Formula & Symmetry & System & Functional & Remark & Result \\
\hline
Ag2YInS4 & I-4 & - & SevenNet-l3i5 (machine-learned potential) & without LO-TO splitting & highest zone-center phonon 297 cm⁻¹ \\
hexagonal Cs3AuTe & No. 194 & 1 GPa & PBEsol & - & change in volume -12.18 % \\